{"compound": "Ru", "space_group": "P63/mmc", "system": "unsupported (11-20) film with a thickness of 1.35 nm, made, 10 ML, T = 300 K, I ∥ [0001]", "method": "RPBE on rescaled r²SCAN geometries", "remark": "not checked against measurements; functionals differ widely on its moments", "width-normalised Sharvin conductance G_Sh/W [G₀/nm]": 18.0, "ballistic conductance per unit cross-sectional area [×10¹⁵ S/m²]": 1.02, "ballistic G/A as a fraction of the bulk value": 0.618, "conductivity normalised by its bulk value at the same constant τ": 0.337, "percentage of ballistic conductance carried by majority-spin electrons [%]": 50}
{"compound": "amorphous In-Ga-Zn oxide (In:Ga:Zn = 1:3:2)", "system": "O atom (bonded to 2 Ga and 1 Zn; 3.16 Å from the defect) at an O vacancy holding one H (charge -1; as H on metal; the missing O was bonded to 1 In, 1 Ga and 2 Zn; nearest metals Zn at 1.4 Å, Ga at 1.6 Å, Zn at 2.3 Å, In at 2.4 Å and Ga at 3.4 Å)", "method": "r2SCAN meta-GGA", "remark": "not checked against measurements; a learned potential made the glass; it may ionize in a larger cell; metals trap two of the electrons, and in HSE06 such forms are almost never as stable as charge +1; without the cell's charged background, about 0.2 eV higher per unit of positive charge; with the core hole its sign may differ", "initial-state oxygen 1s core-electron binding energy minus its mean value in the film without defects [eV]": 0.01, "initial-state oxygen 1s core-electron binding energy minus that of the same atom without the defect [eV]": -0.22}
{"compound": "oxidation of the Ge–Si bond in the SiGe cluster model Ge(SiH3)F2-SiH3 by H2O2 in aqueous solution", "system": "stepwise oxidation mechanism, 3 additional explicit waters, etchant concentration 1 mol/L", "method": "ωB97M-V/SMD//B3LYP-D4", "remark": "this method missed its lab check; a structure keeps a stray imaginary mode", "electronic energy of the product complex relative to the isolated reactants [kJ mol⁻¹]": -495.4}
{"compound": "gas-phase dissociative electron attachment e⁻ + MoO2(OMe)2 → MoO(OMe)2 + O⁻", "method": "CCSD(T)//ωB97X-D3(BJ)", "remark": "not checked against measurements; some of this molecule's thresholds have a large triples correction; a ground state's spin is unsure", "E_th (thermochemical, 0 K) [eV]": 5.21}
{"compound": "t-HfO2:Bi (P42/nmc) with 6.25% Bi on the cation sublattice and 1.56% charge-compensating V_O on the O sublattice", "system": "0 GPa, Hf30Bi2O63 quasirandom supercell, single configuration", "method": "DFT-LDA", "remark": "not checked against measurements; the tetragonal cell is distorted, and is tetragonal only on average", "smallest of the three pseudocubic lattice parameters [Å]": 5.048, "pseudocubic lattice parameter b_pc, with a_pc ≤ b_pc ≤ c_pc [Å]": 5.057, "largest pseudocubic lattice parameter [Å]": 5.108}
{"compound": "the reaction Pt(CH3)2(CO)2(g) → Pt(s) + 2 CO(g) + 2 CH3(g)", "method": "ωB97M(2) with measured sublimation enthalpies", "remark": "the same calculation in ωB97M-V missed its lab check", "heat of reaction at 298 K (ΔH) [eV]": 3.36}
{"compound": "an isolated pair of neutral Mg and Nb atoms", "system": "lowest electronic state found, positive if the Nb end is positive", "method": "scalar-relativistic r²SCAN", "μ at 1.8 Å separation [D]": 1.72, "μ at 2 Å separation [D]": 1.55, "μ at 2.2 Å separation [D]": 1.06, "μ at 2.4 Å separation [D]": 0.39, "μ at 2.6 Å separation [D]": -0.46}
{"compound": "amorphous mixed oxide of indium, gallium and zinc in the atomic proportions 2:1:1", "system": "O atom (bonded to 1 In and 2 Ga; 2.64 Å from the defect) at interstitial H (charge -1; as a hydroxyl; nearest metals Ga at 2.5 Å, Ga at 2.6 Å, In at 2.7 Å, In at 2.7 Å and In at 2.8 Å)", "method": "HSE06 on r²SCAN geometries", "remark": "such values missed their lab check; a learned potential made the glass; metals trap two of the electrons, and in HSE06 such forms are almost never as stable as charge +1; includes a lasting rearrangement of the glass", "¹⁷O quadrupolar coupling constant C_Q [MHz]": 4.83}
{"compound": "N_O defect in a-In-Ga-O (In/Ga = 1/2)", "system": "site: O, original coordination: 4 Ga (1.88, 1.94, 2.03, 2.07 Å)", "method": "DD-PBE0", "remark": "a learned potential made the glass; not checked against measurements, and a related check on crystals missed; one site in one model", "ΔE_rxn of O vacancy filling (½N2 reference, charge 0 → -1, E_F = E_C, negative when favored) [eV]": -0.18, "ΔE_rxn of O vacancy filling (½N2 reference, charge +2 → -1, E_F = E_C, negative when favored) [eV]": -1.31}
{"compound": "AlSb", "space_group": "F-43m", "system": "30° Shockley partial, Burgers vector 1/6⟨112⟩, line along ⟨110⟩, glide plane (111), core structure: glide set, with its core atoms paired along the line, dipole array with cores 21 Å apart", "method": "r2SCAN meta-GGA", "remark": "not checked against measurements", "minimum Al-Sb bond length in the Sb core [Å]": 2.63, "largest Al–Sb bond distance at the Sb core [Å]": 2.77, "d(Sb-Sb) at the Sb core [Å]": 2.93}
{"compound": "amorphous phase of InGaZnO4 (3 K/ps quench)", "system": "O atom (neighbours Ga at 1.81 Å (which has 3 O), Zn at 1.96 Å (4 O), In at 2.20 Å (5 O); 1.99 Å from the defect) at an O vacancy (charge +1; the missing O was bonded to 3 Ga; nearest metals Ga at 1.8 Å, Ga at 2.0 Å, Ga at 2.4 Å, Ga at 2.8 Å and Zn at 3.4 Å)", "method": "r2SCAN meta-GGA", "remark": "a learned potential made the glass; this form is never the stable one in HSE06", "integrated s spin density within the atom's PAW sphere [electrons]": 0.004, "p spin population ρ_p inside the atom's PAW sphere [electrons]": 0.078}
{"compound": "polar Pca2₁ Hf0.5Zr0.5O2 containing Ca on 3.12% of cation sites together with compensating O-site vacancies on 1.56% of O sites", "system": "(111) thin film, in-plane biaxial strain -3%, one Zr16Hf15CaO63 quasirandom supercell, homogeneous ferroelectric switching along the polar/spacer layer-exchange path", "method": "r²SCAN+rVV10", "remark": "not checked against measurements", "energy barrier to polarisation reversal, ΔE_b [meV per formula unit]": 35.0, "E_reversed − E_initial (dopants fixed in place) [meV per formula unit]": 31.6, "P_s along c (ΔP/2) [μC/cm²]": 51.3, "spontaneous polarisation normal to the film surface, P_s,⊥ [μC/cm²]": 31.0}
{"compound": "CH3CHCH2N(CH3)CH3(ads) → CH3CCH2N(CH3)CH3(ads) + H(ads) on NiSi(111) with mixed Ni/Si termination", "method": "optB88-vdW//rev-vdW-DF2", "remark": "not checked against measurements", "reaction energy at infinite separation of the adsorbed species [eV]": -0.09}
{"compound": "free pair of neutral selenium and bromine atoms", "system": "lowest-energy state found, with respect to the isolated atoms", "method": "scalar-relativistic Hartree-Fock", "remark": "not checked against measurements", "interatomic potential energy U(r) at r = 0.7 Å [eV]": 601.0, "interatomic potential energy U(r) at r = 0.8 Å [eV]": 356.6, "interatomic potential energy U(r) at r = 0.9 Å [eV]": 224.7, "interatomic potential energy U(r) at r = 1 Å [eV]": 147.3, "interatomic potential energy U(r) at r = 1.1 Å [eV]": 98.22, "interatomic potential energy U(r) at r = 1.2 Å [eV]": 65.38}
{"compound": "a-TiC", "system": "quenched from the melt", "method": "GGA-PBEsol", "remark": "some light atoms bonded to each other; not fully relaxed; a learned potential made the glass", "C-to-closest-C separation (typ.) [Å]": 1.46, "typical nearest-neighbor distance d_NN from C sites to Ti atoms [Å]": 2.06, "Ti-to-closest-Ti separation (typ.) [Å]": 2.76}
{"compound": "reaction Al(acac)(CH3)* → Al(acac)* + CH3* on Rh(111)", "system": "acac: acetylacetonate", "method": "optB88-vdW//rev-vdW-DF2", "remark": "the same calculation in rev-vdW-DF2 missed its lab check", "forward barrier E_a,fwd, referenced to the adsorbed reactant [eV]": 0.69}